DFT results

monoclinic B2 Ni3 Zn1(001) (C2/m, #12) | r2SCAN meta-GGA (remark: on (001), C next to Ni, O to Zn, at a higher saddle than the lowest, with the bond at 2.01 Å) | DFT-r2SCAN transition-state energy for bond cleavage in CO$_{2}$ 0.23 eV